## Ru(CO)₂ + I⁻ channel of DEA to gaseous RuI(CO)₂
PBE0-D3(BJ)//ωB97X-D3(BJ) results
remark: not checked against measurements
Eth (thermochemical, 0 K): -0.04 eV

## gas-phase dissociative ionization e⁻ + InMe2(nPr) → InMe2 + nPr⁺ (rearranged) + 2 e⁻
CCSD(T)//ωB97X-D3(BJ) results
remark: not checked against measurements
Eth (thermochemical, 0 K): 9.86 eV

## RuF₅⁺ formation from gas-phase RuF₆ (e⁻ + RuF₆ → RuF₅⁺ + F + 2e⁻)
ωB97M-V//ωB97X-D3(BJ) results
remark: not checked against measurements
Eth (thermochemical, 0 K): 13.89 eV

## AlCl₂(AsH₃)⁺ formation from gas-phase AlCl₃(AsH₃) (e⁻ + AlCl₃(AsH₃) → AlCl₂(AsH₃)⁺ + Cl + 2e⁻)
ωB97M-V//ωB97X-D3(BJ) results
remark: not checked against measurements
Eth (thermochemical, 0 K): 11.48 eV

## the gas-phase dissociative ionization e⁻ + SiMe3(NH2) → SiMe3 + NH2⁺ + 2 e⁻
ωB97M-V//ωB97X-D3(BJ) results
remark: not checked against measurements
Eth (thermochemical, 0 K): 15.83 eV

## gas-phase electron-impact dissociative ionization BFBr + e⁻ → Br⁺ + BF + 2e⁻
r2SCAN-D4//ωB97X-D3(BJ) results
remark: not checked against measurements
Eth (thermochemical, 0 K): 14.38 eV

## gas-phase electron-impact dissociative ionization SiF₂(NH₂) + e⁻ → F⁺ + SiF(NH₂) + 2e⁻
PBE0-D3(BJ)//ωB97X-D3(BJ) results
remark: not checked against measurements
Eth (thermochemical, 0 K): 21.97 eV

## CF₂CF₂CN⁺ formation from gas-phase C₂F₅CN (e⁻ + C₂F₅CN → CF₂CF₂CN⁺ + F + 2e⁻), parent molecule: pentafluoropropionitrile
B2GP-PLYP-D3(BJ)//ωB97X-D3(BJ) results
remark: this method's mean absolute error is over its lab check's limit
Eth (thermochemical, 0 K): 14.64 eV